First-principles data

* Zr$_{5}$FeSn$_{3}$ [P6$_{3}$/mcm, hexagonal]: GGA-PBE lattice constant a 8.707 Å, lattice constant c 5.829 Å
* AlBNAs [P3m1, trigonal]: r²SCAN (remark: doubtful: it includes the strain energy of another functional's geometry) formation energy -0.01 eV/atom